Computed values

Stillinger-Weber (force field) predicts that Hg2Zn2SSe3 [Pm] (remark: without LO-TO splitting) has a highest optical phonon frequency at Γ of 405 cm-1.
GGA-PBEsol predicts that antifluorite Be2Si (-1% equibiaxial strain in (001)) has a density of states N(E) averaged over approximately EF ± 0.2 eV of 0.136 states/eV per atom, a ΔE vs. the undeformed cell of 1.092 meV/atom and a mean in-plane stress σ∥ (positive = tensile) of -1.368 GPa.